| Formula | Symmetry | System | Functional | Remark | Result |
|---|---|---|---|---|---|
| BaLaNb2O3N3 (1 0 0) surface | P1, No. 1 | - | r²SCAN | - | E_surf 1.2 J/m² |
| NbBO4 | I41/amd, No. 141 | gap: G0W0 | MPB, on r2SCAN with the gap of G₀W₀@r2SCAN | - | shortest anomalous-dispersion wavelength λ_min of a waveguide 552 nm |
| KMgBr3 | R-3, No. 148 | - | r²SCAN | - | modulus of rigidity (G) 9 GPa; Young's modulus (Y) 23 GPa |
| Rb2TiTe5 | I4/mcm, No. 140 | - | r2SCAN+rVV10 | - | bulk modulus K 20 GPa |
| BiNiO3 | P212121 | - | r2SCAN+U | - | modulus of rigidity (G) 61.8 GPa; Young's modulus (Y) 160 GPa |
| Mg9MnO8(AsO4)2 | R-3m | - | r2SCAN+U+rVV10 | - | bulk modulus K 143 GPa |
| BeSnP2 | I-42d, No. 122 | carriers: electrons | PBEsol, with HSE06's band energies | - | share of electron resistivity from LA and TA phonon scattering (nearest 5%) 10 %; DOS effective mass m*_d of electrons with HSE06 band energies 0.89 m_0 |
| Zr2V3Ni | R-3m, No. 166 | - | r²SCAN | - | volume 16 Å^3/atom |
| ZnGaON | P3m1, No. 156 | - | HSE06 | - | volume 12 Å^3/atom |
| ordered ZrSe1.5S1.5 | Pm, No. 6 | - | r2SCAN+rVV10 | - | modulus of rigidity (G) 21 GPa; Young's modulus (Y) 53 GPa |
| Na2BiSbSe4 (1 2 0) surface | P21/c, No. 14 | - | r²SCAN | - | VBM depth below vacuum 5.1 eV |
| Cd3Te2S | Cc, No. 9 | - | HSE06 | - | calculated band-gap energy 1.5 eV |
| BiAl2SbP2TeS8 | P1 | - | r2SCAN+rVV10 | - | calculated band-gap energy 0.3 eV |
| LiZn2Ga5P8H4 | I-4m2, No. 119 | - | r2SCANh | without LO-TO splitting | highest optical phonon frequency at Γ 2523 cm^-1 |
| rocksalt ytterbium monoxide | - | - | r²SCAN | - | density ρ 11.56 g/cm³; formation energy with respect to competing phases -152 meV/atom; cohesive energy 5.61 eV/atom |
| In2WO6 | P321, No. 150 | - | HSE06 | - | calculated smallest direct gap 4.22 eV |
| Pt2VO6 | P2/m | temperature: 300 | HSE06 | - | fractional four-phonon scattering rate Γ_4/Γ_tot of heat-carrying phonons at room temperature from the HSE06 Boltzmann transport equation (BTE) 3.7 %; phonon mean free path at 50% cumulative lattice thermal conductivity at room temperature (BTE, HSE06) 99.4 nm |
| NaLiBaMgP2 | Pmc21, No. 26 | - | at 0 K, r2SCAN | - | largest clamped electro-optic coefficient 3.08 pm/V; clamped n³r along the optimal direction 58.6 pm/V; maximum clamped n³r/ε (ε along the applied field) 3.65 pm/V |
| PaC | Fm-3m | - | r2SCAN+rVV10 | - | mean interband contribution to Im ε between 800 and 2500 nm 7.1; average 700–1350 nm optical absorption per particle volume for a small spherical nanoparticle in water 10.1 μm² per μm³; average 400–700 nm optical absorption per particle volume for a small spherical nanoparticle in water 16.1 μm² per μm³ |
| NiRuBe2 | Fm-3m, No. 225 | spin-orbit: if heavy | r2SCAN with the coupling to phonons | - | Sommerfeld coefficient γ (r2SCAN, SOC-corrected where applicable) 6.46 mJ/(mol K²) |
| NaPb2LaSe4 | Imma | (010) surface | r²SCAN | - | E_surf 0.3 J/m² |
| AgAuSe | Cmme, No. 67 | - | r2SCAN with spin-orbit coupling | - | E_g (r2SCAN+SOC) 0.00 eV |
| Li2Pt3P | P4132, No. 213 | - | r²SCAN | - | modulus of rigidity (G) 54 GPa; Young's modulus (Y) 144 GPa |
| TaOsAs (1 1 2) surface | Pnma, No. 62 | - | r2SCAN+rVV10 | - | E_surf 1.5 J/m² |